Simulation summary

WMoS₃Se (space group C2/m), nanosheet, 3 layers by r2SCAN+D3(BJ) (remark: doubtful) => ionization potential 5.10 eV
NiSi2 (space group Fm-3m) by rVV10 => density of states N(E) averaged over approximately E_F ± 0.4 eV 0.350 states/eV per atom